First-principles data

[DFT-PBEsol] Ta2O5 (tantalum pentoxide) in Pmmn, Zr_{Ta} center, with 25% zirconium (remark: doubtful): net spin moment of the cell = 0.305 μB, largest spin moment on one atom = 0.199 μB
[DFT-PBEsol] LiFeSiO4 in Pc, neutral O vacancy (site 3 of 4), 28-atom cell: net spin moment of the cell = 18 μB, largest spin moment on one atom = 3.630 μB
[DFT (LDA)] HgZn2SSe2 in Cm, Sb_{Se} center (next to 2 Hg and 2 Zn), site fraction 1/12 (remark: doubtful): net spin moment of the cell = 0.319 μB, largest spin moment on one atom = 0.117 μB
[PBEsol+D3(BJ)] Ga3Al5P5As3 in Cm, neutral V_{P} center (site 1 of 5), 32-atom simulation cell (remark: doubtful): net spin moment of the cell = 0.038 μB, largest spin moment on one atom = 0.005 μB
[DFT-r2SCAN] Ga3AlN2P2 in Amm2, Hg_{Al} center, site fraction 1/4 (remark: doubtful): net spin moment of the cell = 0.189 μB, largest spin moment on one atom = 0.024 μB
[DFT-r2SCAN] Lu2Si2O7 in C2/m, Rh substituting for Si, 16.7% Rh: net spin moment of the cell = 1 μB, largest spin moment on one atom = 0.502 μB
[DFT-HSE06] 2H-MoSe2 in P63/mmc, Li substituting for Mo, 1 in 8 (remark: doubtful: the moment doesn't fit the electron count, so bands are partly filled on this k-mesh): net spin moment of the cell = 2.5 μB, largest spin moment on one atom = 0.462 μB
[DFT (LDA)] Ag4HgGe2S7 in Cc, Bi_{S} center (site 2 of 7), site fraction 1/14 (remark: doubtful): net spin moment of the cell = 0.204 μB, largest spin moment on one atom = 0.098 μB